Computed values

According to r2SCAN+rVV10, ordered Cs0.125Rb0.5K0.375I (R-3m, #166) has a mean on site force constant (Cs) of 36 N/m, a mean on site force constant (Rb) of 26 N/m, a mean on site force constant (K) of 22 N/m and a mean on site force constant (I) of 26 N/m. According to r2SCAN+rVV10, BeSb2Si (I-42d, #122) has a mean on site force constant (Be) of 118 N/m, a mean on site force constant (Si) of 180 N/m and a mean on site force constant (Sb) of 164 N/m.